First-principles data

Q: What does r2SCAN with HSE06's shift give for a-Al0.75Y0.25O1.5 (remark: a learned potential made the glass)?
A: The theoretical Eg (Tauc) is 5.90 eV and the n at 633 nm is 1.769.

Task: estimate the r2SCAN with HSE06's shift result for amorphous Sb25Ga11Te64 (remark: a learned potential made the glass; this method failed a lab check: Tauc gap, between like materials).
Answer: theoretical Eg (Tauc) 0.740 eV

Q: What does r2SCAN with HSE06's shift give for a-Si0.65Y0.24Al0.11O1.825 (remark: a learned potential made the glass)?
A: The theoretical Eg (Tauc) is 6.56 eV and the n at 633 nm is 1.615.

Q: What does r2SCAN with HSE06's shift give for amorphous Ge13Te55Se32 (remark: a learned potential made the glass; this method failed a lab check: Tauc gap, between like materials)?
A: The theoretical Eg (Tauc) is 0.799 eV.

Task: estimate the r2SCAN with HSE06's shift result for a-Ag6Sb38Se36Te20 (remark: a learned potential made the glass; this method failed a lab check: Tauc gap, between like materials).
Answer: theoretical Eg (Tauc) 0.928 eV

Task: estimate the r2SCAN with HSE06's shift result for amorphous Ta67Ga19Ba14 oxide (remark: a learned potential made the glass).
Answer: theoretical Eg (Tauc) 4.82 eV and n at 633 nm 2.025

Task: estimate the r2SCAN with HSE06's shift result for a-ZrHfOxNy (Zr:Hf = 86:14, O:N = 81:19) (remark: a learned potential made the glass).
Answer: theoretical Eg (Tauc) 3.70 eV and n at 633 nm 2.332

Q: What does r2SCAN with HSE06's shift give for a-SiBAlOxNy (Si:B:Al = 69:24:7, O:N = 77:23) (remark: a learned potential made the glass)?
A: The theoretical Eg (Tauc) is 5.52 eV and the n at 633 nm is 1.571.

Task: estimate the r2SCAN with HSE06's shift result for a-HfSrOxNy (Hf:Sr = 62:38, O:N = 80:20) (remark: a learned potential made the glass).
Answer: theoretical Eg (Tauc) 3.97 eV and n at 633 nm 2.070

Task: estimate the r2SCAN with HSE06's shift result for amorphous Hf46La38Ta16 oxide (remark: a learned potential made the glass).
Answer: theoretical Eg (Tauc) 5.29 eV and n at 633 nm 2.085

Task: estimate the r2SCAN with HSE06's shift result for a-Ge15Se85 (remark: a learned potential made the glass; this method failed a lab check: Tauc gap, between like materials).
Answer: theoretical Eg (Tauc) 1.54 eV

Q: What does r2SCAN with HSE06's shift give for a-As25Ge31Sb13Te31 (remark: a learned potential made the glass; this method failed a lab check: Tauc gap, between like materials)?
A: The theoretical Eg (Tauc) is 0.429 eV.